First-principles data

r2SCAN run on ordered Ge0.75Sn0.25 [P3m1, #156], Mn substitutional on Ge (next to 1 Ge and 3 Sn), 1/27 substitution finished: DOS within ~0.4 eV of EF = 0.115 states/eV per atom, spin polarisation in the vicinity of the Fermi level = 12.71 %, total magnetic moment per cell = 3.509 μ_B, largest atomic spin magnetic moment = 3.555 μ_B
r2SCAN+rVV10 run on ordered Ta0.8Nb0.2C [R-3m, #166], W substitutional on Ta (site 1 of 2), 25% W substitution finished: DOS within ~0.4 eV of EF = 0.339 states/eV per atom
PBE run on ordered Zr0.5Ti0.5Ge [Pmma, #51] finished: DOS within ~0.4 eV of EF = 0.547 states/eV per atom
PBE run on Co2Ni2Si7Ge [Fmm2, #42], neutral B interstitial defect, supercell of 24 atoms finished: DOS within ~0.4 eV of EF = 0.244 states/eV per atom
PW91 run on rutile CrO2 [P4_2/mnm, #136], neutral O interstitial, supercell of 24 atoms finished: DOS within ~0.4 eV of EF = 0.295 states/eV per atom, spin polarisation in the vicinity of the Fermi level = 99.34 %, total magnetic moment per cell = 16 μ_B, largest atomic spin magnetic moment = 2.152 μ_B
PBE run on Li2CrO3 [Cc] finished: DOS within ~0.4 eV of EF = 0.372 states/eV per atom, spin polarisation in the vicinity of the Fermi level = 99.91 %, largest atomic spin magnetic moment = 1.681 μ_B
PBEsol run on WN [P6_3mc, #186] finished: DOS within ~0.4 eV of EF = 0.679 states/eV per atom
WC run on Sc6TiAlN8 [Fm-3m, #225] finished: DOS within ~0.4 eV of EF = 0.130 states/eV per atom
optB86b-vdW run on HfTaSe3Te [Pm], Y substituting for Hf (next to 6 Se), 25% Y (remark: doubtful) finished: DOS within ~0.4 eV of EF = 0.373 states/eV per atom
LAK run on NbMoS2Se2 [P3m1], neutral S-on-Mo antisite, 24-atom cell (remark: doubtful) finished: DOS within ~0.4 eV of EF = 0.528 states/eV per atom
SCAN run on HfTa2Si6 [C222] finished: DOS within ~0.4 eV of EF = 0.231 states/eV per atom
r2SCAN run on Nb2CN [R-3m, #166], neutral N monovacancy, supercell of 28 atoms finished: DOS within ~0.4 eV of EF = 0.317 states/eV per atom
PBEsol run on AuInGe2N4 [I-4, #82] finished: DOS within ~0.4 eV of EF = 0.061 states/eV per atom
r2SCAN run on Ti2VCN2 [P3m1, #156] finished: DOS within ~0.4 eV of EF = 0.444 states/eV per atom
PBE run on WCr2P3 [P-6m2, #187] finished: DOS within ~0.4 eV of EF = 0.546 states/eV per atom
WC run on HfWTi2O8 [Pmm2, #25] finished: DOS within ~0.4 eV of EF = 0.137 states/eV per atom
PBEsol run on TaC [P63mc] finished: DOS within ~0.4 eV of EF = 0.364 states/eV per atom
PBE run on TaWSe4, Sb substitutional on W in a sheet, 16.7% Sb substitution finished: DOS within ~0.4 eV of EF = 0.342 states/eV per atom
PBEsol run on CaMg9Fe2 [P6/mmm, #191] finished: DOS within ~0.4 eV of EF = 0.732 states/eV per atom, spin polarisation in the vicinity of the Fermi level = -30.21 %, largest atomic spin magnetic moment = 2.410 μ_B
PBE run on R8 Ge, neutral H interstitial defect, 32-atom supercell at +1% (0001) epitaxial strain finished: DOS within ~0.4 eV of EF = 0.217 states/eV per atom
PBEsol run on Hf3CN2 [P2/m, #10] finished: DOS within ~0.4 eV of EF = 0.247 states/eV per atom
revPBE run on ordered W0.5Mo0.5B2 [P-6m2, #187] finished: DOS within ~0.4 eV of EF = 0.273 states/eV per atom
PBE run on KCo2In9 [P6/mmm, #191] finished: DOS within ~0.4 eV of EF = 0.379 states/eV per atom
PBEsol run on α-Hf finished: DOS within ~0.4 eV of EF = 0.889 states/eV per atom